First-principles data

- orthorhombic lanthanum indate (Pnma): GW (G₀W₀@r²SCAN) computed band gap 4.7 eV
- C22H28Cd2Cl2N4O6 (P-1): r²SCAN+rVV10 electron mass (at 17° from b) 0.82 m_e, electron mass (at 16° from a) 5.5 m_e
- Y₂Ir₄SnGe₃ (P-4m2), tin-119 Mössbauer spectra: DFT-r2SCAN isomer shift against CaSnO3 or SnO2 (Sn) 1.43 mm/s, quadrupole splitting (Sn) 0.81 mm/s, field gradient Vzz (Sn) -9.78 ×10²¹ V/m², field gradient's asymmetry (Sn) 0.00
- YbPd₂Al₃ (P6/mmm): DFT-r2SCAN sizes of spin moments (with spin-orbit coupling, Yb) 0.20 μB
- Ti3InBi5 (P6/mmm): r²SCAN+rVV10 (remark: elastically unstable) density 8.59 g/cm³
- C₁₀H₁₀Cu₃N₄O₁₂ (P2₁/c): r²SCAN+rVV10 elastic constant (C11) 145 GPa, elastic constant (C12) 54.1 GPa, elastic constant (C13) 16.0 GPa, elastic constant (C22) 108 GPa, elastic constant (C23) 27.4 GPa, elastic constant (C33) 23.5 GPa
- KLaMgS₃ (Pnma): r²SCAN+rVV10 electron density of states mass 4.4 m_e, effective density of conduction states at 300 K 2.3e+20 per cm³, distance to the next conduction band 0.00 eV, hole mass 1.2 m_e, hole density of states mass 1.6 m_e, effective density of valence states at 300 K 5.2e+19 per cm³
- C₅H₈N₆O (P-1): r²SCAN+rVV10 elastic constant (C44) 11.5 GPa, elastic constant (C55) 20.5 GPa, elastic constant (C66) 17.5 GPa, elastic constant (C14) 2.5 GPa, elastic constant (C15) -4.5 GPa, elastic constant (C16) 23.8 GPa
- LaZnGa₆ (P4/mmm): DFT-r2SCAN field gradient Vzz (La) -1.53 ×10²¹ V/m², field gradient's asymmetry (La) 0.00, quadrupole coupling size (La) 7.63 MHz, highest NQR line (La) 1.63 MHz, field gradient Vzz (Zn) -0.22 ×10²¹ V/m², field gradient's asymmetry (Zn) 0.00
- Rh₅SnAs (P4/mmm): DFT-r2SCAN states at Fermi level with spin-orbit coupling 0.86 per eV per atom
- Ta₃Sb₂S₆ (P6₃/mcm): DFT-r2SCAN nearest neighbours (Ta–S) 2.46 Å, nearest neighbours (Sb–S) 2.74 Å
- Ba₄SbAs₂ (I-42d): r²SCAN+rVV10 permittivity at 633 nm (ε1) 11, permittivity at 633 nm (ε2) 1.4
- CuAgSb (F-43m): DFT-r2SCAN absorption of a small sphere in water (400 to 700 nm) 17 μm²/μm³, absorption of a small sphere in water (700 to 1350 nm) 5.2 μm²/μm³
- Hf₂TiNi₂Pd₂As₄ (Pm): DFT-r2SCAN plasma frequency 0.88 eV, rms Fermi velocity 2.26 ×10⁵ m/s, resistivity times mean free path 147 ×10⁻¹⁶ Ω m², lowest plasma frequency 0.56 eV, highest plasma frequency 1.18 eV, resistivity times mean free path along best axis 81.6 ×10⁻¹⁶ Ω m²
- SrAgO₂ (P4/mmm): DFT-r2SCAN wavelength (dip in reflectance) 500 nm, reflectance (dip in reflectance) 12 %
- Ba₂B₆O₉(OH)₄ (P2₁): DFT-r2SCAN electron effective mass 0.62 electron masses
- Li5InCl8 (F-43m): r²SCAN shifted to the HSE06 gap onset of direct absorption at 10 per μm 5.93 eV, direct absorption at 589 nm 0.00 per μm, efficiency of an ideal solar cell 0.5 μm thick by direct absorption 0.0 %
- Na₂AgInBr₆ (R3): r²SCAN+rVV10 shifted to the HSE06 gap computed onset above band gap 0.39 eV, onset of direct absorption at 10 per μm 3.52 eV, direct absorption at 589 nm 0.00 per μm, efficiency of an ideal solar cell 0.5 μm thick by direct absorption 5.2 %
- Ca3InGa2 (P4/mmm): DFT-r2SCAN resistivity times mean free path along worst axis 12.6 ×10⁻¹⁶ Ω m²
- HfIrPtZn (F-43m): DFT-r2SCAN absorption of a small sphere in water (400 to 700 nm) 18 μm²/μm³, absorption of a small sphere in water (700 to 1350 nm) 6.1 μm²/μm³
- Y₂Ir₄GaGe₃ (P-4m2): DFT-r2SCAN reflectance (450 nm) 47 %, reflectance (550 nm) 48 %, reflectance (633 nm) 53 %, reflectance (650 nm) 54 %
- YPt₅Sn₂ (Immm): DFT-r2SCAN bulk modulus 160 GPa
- CsPuHCl6 (P1): r²SCAN+U magnetisation 0.15 T
- TiCr₅Ga₂ (P-4m2): DFT-r2SCAN shear modulus 74.8 GPa, Young's modulus 178 GPa, Poisson ratio 0.19, density 6.44 g/cm³, hydrostatic bulk modulus 96.0 GPa, universal anisotropy index 0.04
- CaSnIrO₆ (P-31c): DFT-r2SCAN mean Bader charge (Ca) 1.67 e, mean Bader charge (Sn) 2.54 e, mean Bader charge (Ir) 2.29 e, mean Bader charge (O) -1.08 e
- RbFeCrF₆ (C2): r²SCAN+U electron effective mass 19.00 electron masses
- Dy₂Mo₃Si₄ (P2₁/c): DFT-r2SCAN mean interband ε2 from 800 to 2500 nm 34
- C₁₆H₁₂CuN₄O₄ (C2/c): r²SCAN+rVV10 mean Bader basin volume (Cu) 9.4 Å³, mean Bader basin volume (C) 9.6 Å³, mean Bader basin volume (O) 15.6 Å³, mean Bader basin volume (N) 13.4 Å³, mean Bader basin volume (H) 5.9 Å³
- Hf₂SbTe₂ (P2₁/m): r²SCAN+rVV10 mean interband ε2 from 800 to 2500 nm 16
- NiCu₅ (Amm2): DFT-r2SCAN nearest neighbours (Cu–Cu) 2.48 Å, nearest neighbours (Ni–Cu) 2.48 Å
- Sr₄Ag₃Ga (Pmm2): DFT-r2SCAN field gradient Vzz (Ga) 4.58 ×10²¹ V/m², field gradient's asymmetry (Ga) 0.81, quadrupole coupling size (Ga) 19.0 MHz, highest NQR line (Ga) 10.5 MHz
- La₂Pd₄BiSb₃ (P-4m2): DFT-r2SCAN states at Fermi level with spin-orbit coupling 0.44 per eV per atom